Calculated properties

With DFT-r2SCAN, we obtain for Fe5Ge2As2 (P4_2/m) an energy of formation of -0.01 eV per atom.